Calculated properties

clean β-Si₃N₄(0001) slab, surface Si atom (bonded to 3 N, and to C of the adsorbate; 0.2 Å below the adsorbate-free surface's top heavy atom; Si-N 1.71 to 1.88 Å, Si-adsorbate C 1.83 Å) beside reacted hexafluorobutadiene (split into C2F3 (on N and Si), C2F2 (on N and Si) and F (on Si)), adsorbed at an areal density of 0.67/nm² | PBEsol ΔSCF on r²SCAN+rVV10 geometries (remark: its lab check passed, but had no case like this; the surface is metastable, as it has a lower form; other products may be lower) | binding energy E_b of the silicon 2p3/2 level with respect to the vacuum level of the surface without adsorbates (calibrated to one measured line) 107.71 eV | Si 2p3/2 core-level shift with respect to the substrate line 0.99 eV
hydroxylated anatase TiO₂ (001) facet with 4.7 singly coordinated OH groups per nm², Si atom (in C7H18NSi, which has no bond to the surface; bonded to N and 3 C) of reacted trimethyl(pyrrolidino)silane (turned into C7H18NSi (with H from the slab, with no bond to the surface)), adsorbed at an areal density of 0.78/nm² | r²SCAN ΔSCF on r²SCAN+rVV10 geometries (remark: its lab check passed, but had no case like this; the real surface's full reconstruction is left out; other products may be lower) | binding energy E_b of the silicon 2p3/2 level with respect to the vacuum level of the surface without adsorbates (calibrated to one measured line) 107.30 eV
Si₀.₅Ge₀.₅(100)-(2×1) with the dangling bond of every dimer atom saturated by one Cl, surface Si atom (bonded to 2 Si and Ge, and to O of the adsorbate; 3.4 Å below the adsorbate-free surface's top heavy atom) beside reacted O2 (split into 2 × O (on Si)), adsorbed at an areal density of 0.82/nm² | HSE06 ΔSCF on r²SCAN+rVV10 geometries (remark: one random arrangement of the alloy; other products may be lower) | binding energy E_b of the silicon 2p3/2 level with respect to the vacuum level of the surface without adsorbates (calibrated to one measured line) 106.12 eV | Si 2p3/2 core-level shift with respect to the substrate line 0.69 eV
clean Rh(111), Si atom (bonded to 4 Br) of intact adsorbed SiBr4, adsorbed at an areal density of 1.01/nm² | PBEsol ΔSCF on r²SCAN+rVV10 geometries (remark: its lab check passed, but had no case like this; at best metastable, as a reacted form is lower) | Si 2p3/2 core-level binding energy relative to E_F (calibrated against one experimental peak) 102.03 eV
low-cristobalite SiO₂ (101) facet carrying trimethylsilyloxy groups at 2.4/nm² and OH at 2.4/nm², surface Si atom (bonded to O and 2 C, and to O of the adsorbate; 1.4 Å below the adsorbate-free surface's top heavy atom) beside reacted SOCl2 (turned into CH3Cl2OS (with CH3 from the slab, on Si)), adsorbed at an areal density of 0.61/nm² | HSE06 ΔSCF on r²SCAN+rVV10 geometries (remark: its lab check passed, but had no case like this; one of several forms of this termination; other products may be lower) | binding energy E_b of the silicon 2p3/2 level with respect to the vacuum level of the surface without adsorbates (calibrated to one measured line) 106.55 eV | Si 2p3/2 core-level shift with respect to the substrate line -1.32 eV
Si(100)-(2×1), with one H on each dimer atom, surface Si atom (bonded to 4 Si, and to Cu of the adsorbate; 1.2 Å below the adsorbate-free surface's top heavy atom) beside the adsorbed product of the step Si-H* + Cu(hfac)2 → Si-Cu(hfac)* + Hhfac, coverage 0.85 per nm² | PBEsol ΔSCF on r²SCAN+rVV10 geometries (remark: its lab check passed, but had no case like this; the product may have lower forms) | binding energy E_b of the silicon 2p3/2 level with respect to the vacuum level of the surface without adsorbates (calibrated to one measured line) 104.23 eV | Si 2p3/2 core-level shift with respect to the substrate line 0.24 eV